First-principles data

When monoclinic ZrTl2Se3 (P21/m, no. 11) is calculated with HSEsol, the net spin moment is 0.00 μB per atom.
We ran DFT-r2SCAN on monoclinic RuNa2O3 (C2/m, no. 12) and found that its net spin moment is 0.00 μB per atom.
We ran DFT-r2SCAN on hexagonal Pt4LaB (P6/mmm, no. 191) and found that its net spin moment is 0.00 μB per atom.
When tetragonal Sn3NiLa (I4mm, no. 107) is calculated with r²SCAN+rVV10, the net spin moment is 0.00 μB per atom.